DFT results

crystal	symmetry	functional	remark	E_form [eV/atom]
Zr4Sc2C3	C2/m	BEEF-vdW	-	-0.61
Mn3PtP	P-4m2	PBEsol	-	0.15
In3Al2NAs4	R3m	SCAN+rVV10	doubtful: it includes the strain energy of another functional's geometry	-0.32
SrSnTe2	Cm	vdW-DF	-	-1.15